{"formula": "TiB2 (titanium diboride)", "sg": "P6/mmm", "case": "dissolved Ga, element-rich limits at μi = μi(pure element) or where a vacancy formation energy reaches zero, other compounds neglected", "xc": "optB86b-vdW on r2SCAN geometries", "remark": "not checked against measurements; may not be converged with the cell's size; this route is in doubt", "activation energy for interstitial diffusion at equilibrium under Ti-rich conditions, referenced to the most stable site [eV]": 9.42, "activation energy for interstitial diffusion at equilibrium under B-rich conditions, referenced to the most stable site [eV]": 9.70}
{"formula": "ZrSi2 (zirconium disilicide)", "sg": "Cmcm", "case": "dissolved In, element-rich limits at μi = μi(pure element) or where a vacancy formation energy reaches zero, other compounds neglected", "xc": "PBEsol on r2SCAN geometries", "remark": "not checked against measurements", "activation energy for interstitial diffusion at equilibrium under Zr-rich conditions, referenced to the most stable site [eV]": 5.97, "activation energy for interstitial diffusion at equilibrium under Si-rich conditions, referenced to the most stable site [eV]": 4.83}
{"formula": "MoP", "sg": "P-6m2", "case": "dissolved Ir, rich limits set by the pure elements or spontaneous vacancies, ignoring other compounds", "xc": "PBEsol on r2SCAN geometries", "remark": "not checked against measurements", "activation energy for interstitial diffusion at equilibrium under Mo-rich conditions, referenced to the most stable site [eV]": 5.80, "activation energy for interstitial diffusion at equilibrium under P-rich conditions, referenced to the most stable site [eV]": 7.32}
{"formula": "TaN (tantalum nitride)", "sg": "P-6m2", "case": "dissolved Cd, element-rich limits at μi = μi(pure element) or where a vacancy formation energy reaches zero, other compounds neglected", "xc": "r2SCAN", "remark": "not checked against measurements; a structure wasn't relaxed in its final electronic state; a lower, disordered structure isn't counted; this route is in doubt", "activation energy for interstitial diffusion at equilibrium under Ta-rich conditions, referenced to the most stable site [eV]": 12.36, "activation energy for interstitial diffusion at equilibrium under N-rich conditions, referenced to the most stable site [eV]": 15.01}